Q: What does PBE0 give for BiMn₂VO₇ [Cm]?
A: The largest on-site spin moment is 3.793 Bohr magnetons.

Task: estimate the rev-vdW-DF2 result for GeBi₃SbTe₇ [P3m1] (under biaxial strain of -3% in the (0001) plane).
Answer: volume 31.9 Å³ per atom

Q: What does PBE give for VMoNbO₆ [Cm]?
A: The largest on-site spin moment is 1.817 Bohr magnetons.

Task: estimate the LDA result for SnNbTe₄ [P-6m2] (at p = 4 GPa).
Answer: N(E) within ~0.2 eV of EF 0.882 states/eV per atom

Q: What does WC give for In2GaPAs2 [Immm] (at 4 GPa)?
A: The calculated energy gap is 0.00 eV.

Task: estimate the PBE result for Mn₃Cu₇Sb₃ [P6₃/m].
Answer: calculated band gap on the k-point mesh, which may exceed the true gap (0 if below 0.1 eV) 0.00 eV

Q: What does PBEsol give for AgCuMn₂P₂ [Pmm2]?
A: The unit cell dimension a is 3.516 Å, the unit-cell parameter b is 3.516 Å, the unit-cell edge length c is 6.417 Å, the crystal density is 7.186 g/cc and the mean nearest-neighbour (NN) spacing is 2.308 Å.

Task: estimate the HSE06@PBE result for NaAgClBr [R3m] (+1.5% (0001) biaxial strain, out-of-plane dimension fixed).
Answer: calculated energy gap 3.56 eV

Task: estimate the r2SCAN result for MnRuCo2Pt2Ni2 [P4/mmm].
Answer: volume 12.8 Å³ per atom

Task: estimate the PBEsol result for HInO2 [Pmn21] (-3% uniaxial strain along [001]).
Answer: longest O–X distance (X = first-shell neighbor) 1.395 Å and mean strain normal to the load axis 0.982 %

Q: What does PBE give for CaBe2Ge2-type LaNi₂As₂ (-3.6% (001) biaxial strain, out-of-plane dimension fixed) (remark: doubtful)?
A: The total energy per atom referenced to zero strain is 39.49 meV atom⁻¹.

Task: estimate the MACE-MPA-0 (machine-learned potential) result for In2GaSb3 [Imm2] (remark: without LO-TO splitting).
Answer: top zone-centre optical mode 196 cm^-1

Q: What does PBEsol give for SrCaPbTiO6 [I-4] (-0.75% biaxial strain in the (001) plane) (remark: doubtful)?
A: The reciprocal of the direction-averaged inverse hole effective mass is 5.235 m_e.

Q: What does GW (G₀W₀@PBE) give for InScNP [P3m1] (under biaxial strain of +1.5% in the (0001) plane)?
A: The calculated energy gap is 1.95 eV.

Task: estimate the LDA result for mawbyite (H₂PbFe₂As₂O₁₀) (FM spin arrangement) (remark: doubtful: it includes the strain energy of another functional's geometry).
Answer: formation energy from the elements -1.33 eV/atom

Q: What does PBE give for SrSnSe₂ [R-3m] (remark: without LO-TO splitting)?
A: The top zone-centre optical mode is 143 cm^-1.